Compound  Space group  Functional  Calculated bandgap [eV]
Sc4O3N  Pm-3m, no. 221  r2SCAN meta-GGA  0.00
Ba2CoGe2O7  P-42_1m, no. 113  HSE06 hybrid DFT  3.71
Ca2PoI2  P-3m1, no. 164  HSE06 hybrid DFT  3.03
thorite (ThSiO4)  -  HSE06 hybrid DFT  6.92
Na3CmI6  C2  HSE06 hybrid DFT  4.09
FrK2F3  P-3m1, no. 164  r2SCAN meta-GGA  6.02
YMg4Pt2  P4_2/mnm, no. 136  r2SCAN meta-GGA  0.00
Lu3Ir2Hg  P4/mmm  r2SCAN meta-GGA  0.00
C28H18Cl6  P-1  HSE06 hybrid DFT  4.55
YPdF6  P-1, no. 2  HSE06 hybrid DFT  2.81
Au3InSn3  R-3, no. 148  r2SCAN meta-GGA  0.00
RhSbO4  I41md  HSE06 hybrid DFT  1.98
TlBi2NiO6  R3, no. 146  HSE06 hybrid DFT  0.83
Cu2MgSnTe4  P-42m, no. 111  HSE06 hybrid DFT  0.00
Na3CuF7  Cm, no. 8  HSE06 hybrid DFT  1.73
LiPd6Be5  Immm, no. 71  r2SCAN meta-GGA  0.00
C6H8K2O8  P2_1/c, no. 14  HSE06 hybrid DFT  6.65
TlCaP3O9  P-6c2, no. 188  HSE06 hybrid DFT  5.67
Ca3SbP  Cm, no. 8  r²SCAN+rVV10  1.17
Cs3BaPb2Cl9  P-3m1, no. 164  HSE06 hybrid DFT  4.17
NaRaBS3  C2/m  HSE06 hybrid DFT  3.41
ZrCo2RuB  P4/mmm, no. 123  r2SCAN meta-GGA  0.00
Pd4InBi  C2/m, no. 12  r2SCAN meta-GGA  0.00
Sr4CoTaO8  Cmmm, no. 65  HSE06 hybrid DFT  3.80